Computed values

* Al5PAs2Sb2 [No. 44]: PBEsol reciprocal of the direction-averaged inverse hole effective mass 0.345 mₑ, arithmetic mean of the Voigt and Reuss shear moduli 35.62 GPa, modulus of elasticity (Hill average) 90.55 GPa, Poisson's ratio (Voigt–Reuss–Hill average) 0.271, empirically estimated Vickers hardness 5.378 GPa